monoclinic BaMo₃O₁₀ (barium trimolybdate) (space group P2₁/c, No. 14), V_Mo center, 4e Wyckoff site, (x, y, z) = (0.28, 0.14, 0.6) by r²SCAN with HSE06 band edges → (2+/1+) defect level above the top of the valence band 1.34 eV, (2+/1+) defect level below the bottom of the conduction band 2.42 eV, (2-/3-) defect level above the top of the valence band 3.49 eV, (2-/3-) defect level below the bottom of the conduction band 0.27 eV, (3-/4-) defect level above the top of the valence band 3.61 eV, (3-/4-) defect level below the bottom of the conduction band 0.15 eV
tetragonal ordered Ta₀.₂₅Nb₀.₇₅Ru(104) surface (space group P4/mmm, No. 123), outermost layer 2 Ru, subsurface TaNb₃ by DFT-r2SCAN → out-of-plane displacement of outer ruthenium atoms (positive away from the slab centre) -0.41 angstrom
tetragonal La₂Ag₂O₂TeSe (space group P4mm, No. 99), V_Ag center by r²SCAN with HSE06 band edges (remark: further charges may be stable) → (0/1-) defect level above the top of the valence band 0.10 eV, (0/1-) defect level below the bottom of the conduction band 1.95 eV
Zr2CO (space group R3m), (01-12) surface, ending in O over Zr by DFT-r2SCAN → work function φ 2.57 eV
CdZn3Se4 (space group Amm2), Cr on Zn's site, site 4e at 0.5 0.25 0.25 by r²SCAN+rVV10 with HSE06 band edges → (1+/0) defect level above the top of the valence band 0.65 eV, (1+/0) defect level below the bottom of the conduction band 1.38 eV, (0/1-) defect level above the top of the valence band 1.92 eV, (0/1-) defect level below the bottom of the conduction band 0.11 eV
monoclinic YP₃O₉ (yttrium metaphosphate) (space group P2₁/m, No. 11), (001) face, outermost layer YO, subsurface O and 2 O, from the bulk band edges by DFT-HSE06 → electron affinity (EA) 0.31 eV
zircon-type LuVO4 (space group I41/amd), (100) surface, ending in O over LuVO2, from the bulk band edges by DFT-r2SCAN → IP 8.09 eV
hexagonal Co₃GaGe₂(101̄1) surface (space group P6/mmm, No. 191), outermost layer 2 Co, subsurface Ge by DFT-r2SCAN → work function φ 4.26 eV
monoclinic Ti₈C₄O₃(110) surface (space group C2/m, No. 12), outermost layer 3 Ti (out of 4 Ti), subsurface C₂O₂, 4 Ti and C₂O by DFT-r2SCAN → work function φ 4.31 eV
rhombohedral Tm₆ReO₁₂(0001) surface (space group R3̄, No. 148), outermost layer 3 O, subsurface 3 O and 3 Tm, from the bulk band edges by DFT-r2SCAN (remark: 4f levels left out) → IP 4.30 eV
Ruddlesden-Popper barium orthostannate (space group I4/mmm, No. 139), N_O center, 4c lattice site at (0, 0.5, 0) in reduced coordinates by DFT-HSE06 → (1+/0) defect level above the top of the valence band 0.95 eV, (1+/0) defect level below the bottom of the conduction band 3.42 eV, (0/1-) defect level above the top of the valence band 2.21 eV, (0/1-) defect level below the bottom of the conduction band 2.16 eV
orthorhombic V₆Si₅ (space group Ibam, No. 72), neutral Vac_V center, 8g site at (0, 0.31, 0.25), under V-rich conditions by DFT-r2SCAN → unrelaxed E_form 2.61 eV, net moment change -1.7 μ_B
tetragonal TmPO₄ (thulium orthophosphate) (space group I4₁/amd, No. 141), (100) face, outermost layer O, subsurface TmPO₂, from the bulk band edges by DFT-HSE06 (remark: 4f levels left out) → electron affinity (EA) 0.82 eV
monoclinic PdSeO₃ (palladium selenite) (space group P2₁/m, No. 11), V_Pd center, reservoirs: phases into which the host would decompose by r²SCAN+rVV10 with HSE06 band edges (remark: further charges may be stable) → ΔEf(q = -1) with the Fermi energy at the VBM 3.51 eV, ΔEf(q = -2) with the Fermi energy at the VBM 4.60 eV
BP₁₋ₓAsₓ (x = 0.892) (space group F4̄3m, No. 216), random mixed crystal by DFT-r2SCAN → volume per atom 13.4 Å^3/atom
In6MoO12 (space group R-3), Mn on In's site by DFT-HSE06 (remark: further charges may be stable) → (1+/0) defect level above the top of the valence band 1.60 eV, (1+/0) defect level below the bottom of the conduction band 2.07 eV
tetragonal ZrOS (space group P4/nmm), (100) surface, ending in ZrOS over ZrOS, from the bulk band edges by DFT-HSE06 → electron affinity (EA) 4.76 eV
tetragonal IrAu₄Zn₅(001) surface (space group P4/mmm, No. 123), outermost layer half a layer of Zn, subsurface Au, Zn, Au, Zn and Ir by DFT-r2SCAN → E_surf 1.13 J/m2
Cs3MgH5 (space group I4/mcm), (110) surface, ending in half a plane of Cs2H2 over Cs by DFT-r2SCAN → E_surf 0.28 J/m2
wurtzite-stannite Cu2ZnGeS4 (space group Pmn21) by DFT-r2SCAN → heat of formation -0.56 eV atom⁻¹
orthorhombic Li₂MgBr₄ (space group Cmmm, No. 65), Al_Mg center by r²SCAN with HSE06 band edges (remark: further charges may be stable) → zero-phonon transition energy for hole capture by the q = -1 defect 4.25 eV, relaxation energy E_rel (hole capture, initial charge -1) 1.45 eV, average phonon energy for hole capture in charge state -1 17 meV, lower bound on the electron–phonon coupling strength (Huang–Rhys S) for hole capture at defect charge -1 83.3, classical barrier for nonradiative hole capture in charge state -1 1.35 eV, vertical emission energy for radiative hole capture by the -1 state 2.80 eV
AgSbTeO6 (space group P-31c), (10-12) surface, ending in 2 O over 2 O and SbTe, from the bulk band edges by DFT-HSE06 → IP 7.71 eV
low-temperature monoclinic bismuth(III) phosphate, C_O center, 4e Wyckoff site, (x, y, z) = (0.35, 0.6, 0.04) by r²SCAN with HSE06 band edges (remark: further charges may be stable) → zero-phonon transition energy for hole capture by the q = -1 defect 2.74 eV, relaxation energy E_rel (hole capture, initial charge -1) 1.95 eV, average phonon energy for hole capture in charge state -1 32 meV, lower bound on the electron–phonon coupling strength (Huang–Rhys S) for hole capture at defect charge -1 61.4, classical barrier for nonradiative hole capture in charge state -1 0.08 eV
MgZn3Se4 (space group P-43m), Zn vacancy by r²SCAN with HSE06 band edges → free-to-bound emission linewidth at room temperature (electron capture in charge state -1) 0.37 eV
monoclinic BaPd(SO₄)₂ (space group C2/m, No. 12), Y_Ba center by DFT-HSE06 → (1+/0) defect level above the top of the valence band 1.59 eV, (1+/0) defect level below the bottom of the conduction band 1.73 eV
orthorhombic InAlS₃(010) surface (space group Cmc2₁, No. 36), outermost layer S, subsurface S and Al by r²SCAN+rVV10 → cleavage energy per unit area 16.6 meV/Å², directionally averaged tensile surface stress 0.0 N/m
hexagonal SrPtAs(101̄0) surface (space group P6₃/mmc, No. 194), outermost layer As (out of PtAs), subsurface Pt (out of PtAs) and 2 Sr by DFT-r2SCAN → directionally averaged tensile surface stress 0.1 N/m
rhombohedral perovskite lanthanum chromium oxide(112̄0) surface, outermost layer 2 O, subsurface O, from the bulk band edges by DFT-HSE06 → IP 6.33 eV
orthorhombic Ca₂PdO₄ (space group Pbam, No. 55), Nd_Ca center by r²SCAN with HSE06 band edges (remark: further charges may be stable; 4f levels left out) → (1+/0) defect level above the top of the valence band 1.70 eV, (1+/0) defect level below the bottom of the conduction band 0.74 eV
AlF3 (space group P4/nmm), interstitial Al by r²SCAN with HSE06 band edges → unpaired-electron count n_unp at a net charge of +3 0.00, unpaired-electron count n_unp at a net charge of +2 1, unpaired-electron count n_unp at a net charge of +1 0.00, unpaired-electron count n_unp at a net charge of 0 1, unpaired-electron count n_unp at a net charge of -1 0.00
rhombohedral BiInTe₂ (space group R3m, No. 160), F_Te center, under growth conditions most conducive to the defect, on the 3a site at (0, 0, 0.59) by r²SCAN+rVV10 with HSE06 band edges (remark: The perfect crystal gains by a distortion that a defect or a carrier set off in another calculation, so it is probably unstable at 0 K, and these numbers are for the undistorted form) → ΔEf(q = +1) with the Fermi energy at the VBM 0.95 eV, ΔEf(q = 0) with the Fermi energy at the VBM 0.72 eV, ΔEf(q = -1) with the Fermi energy at the VBM 0.72 eV
hexagonal Zr₆CuBi₂(0001) surface (space group P6̄2m, No. 189), outermost layer Zr₃Cu, subsurface Zr₃Bi₂ and, on the other side, outermost layer Zr₃Bi₂, subsurface Zr₃Cu by DFT-r2SCAN → surface energy averaged over both terminations 1.68 J/m2, half the trace of the mean surface stress tensor (tensile positive) 1.3 N/m